Formula  Space group  Theory  Result
LiAg$_{2}$CuCl$_{4}$  Pmn2$_{1}$, No. 31  DFT-r2SCAN  effective electron mass in the c direction 0.37 m_0; conduction-band effective mass along b 0.39 m_0; effective mass of electrons along the crystallographic a axis 0.42 m_0
K$_{2}$Pt(H$_{2}$O$_{2}$)(CN)$_{4}$  C2/c, No. 15  DFT-r2SCAN  effective electron mass in the c direction 0.19 m_0; conduction-band effective mass along b 6.5 m_0; conduction-band effective mass along the bc-plane normal 7.5 m_0
CeCrF$_{5}$  C2/c, No. 15  r2SCAN+U  effective electron mass in the c direction 7.5 m_0; conduction-band effective mass along the bc-plane normal 14 m_0
SmCuPCl  R-3m, No. 166  r2SCAN+rVV10  m$_{e}$* (∥ ab) 0.59 m_0; effective electron mass in the c direction 1.0 m_0
KCe2Cl4F3  Cmmm  r2SCAN+U  conduction-band effective mass along b 20 m_0; effective mass of electrons along the crystallographic a axis 20 m_0; effective electron mass in the c direction 39 m_0
PtRu2O6  P-3m1  DFT-r2SCAN  m$_{e}$* (∥ ab) 2.6 m_0; effective electron mass in the c direction 0.99 m_0
MgMn$_{2}$WO$_{6}$  P2$_{1}$/c, No. 14  r2SCAN+U  effective mass of electrons at an angle of 20° to the crystallographic a axis 1.3 m_0; effective electron mass at 20° to the ab-plane normal 1.9 m_0; conduction-band effective mass along b 2.5 m_0
RbBiS$_{2}$  R3m, No. 160  r2SCAN+rVV10  m$_{e}$* (∥ ab) 0.19 m_0; effective electron mass in the c direction 1.3 m_0
gordonite (MgAl$_{2}$(PO$_{4}$)$_{2}$(OH)$_{2}$·8H$_{2}$O)  -  DFT-r2SCAN  m$_{e}$* at 22° from [011] 0.50 m_0; m$_{e}$* at 34° from [101] 0.51 m_0; m$_{e}$* at 17° from [11−1] 0.53 m_0
Mn$_{12}$O$_{7}$F$_{17}$  P1, No. 1  r2SCAN+U  m$_{e}$* at 11° from [1−10] 2.6 m_0; effective electron mass at 11° to the ab-plane normal 5.1 m_0
Cs$_{4}$AgIBr$_{2}$  P2/m, No. 10  r2SCAN+rVV10  m$_{e}$* at 4° from [101] 0.54 m_0; conduction-band effective mass along b 0.61 m_0; m$_{e}$* at 4° from [10−1] 1.6 m_0
NaAgNpS$_{3}$  P2$_{1}$/m, No. 11  DFT-r2SCAN  conduction-band effective mass along b 4.3 m_0; electron effective mass along [101] 19 m_0